- rhombohedral indium gallium zinc oxide in R3m, Ag substitutional on Zn, orientationally averaged, ordered configuration, +1 charge state, without scattering by free carriers: r²SCAN + T-matrix and Boltzmann transport (remark: this method missed its lab check on dopants that give free carriers; the defect's scattering is probably a little low; the real, disordered material conducts heat much less well) defect concentration giving Δκ_L/κ_L,0 = −10% at 300 K 2.3e+19 cm^-3, defect concentration giving Δκ_L/κ_L,0 = −50% at 300 K 6.7e+20 cm^-3
- bixbyite In2O3 in Ia-3, Gd on In's site, C2-symmetric In site, neutral: r²SCAN + T-matrix and Boltzmann transport (remark: this method missed its lab check) defect concentration giving Δκ_L/κ_L,0 = −10% at 300 K 2.1e+20 cm^-3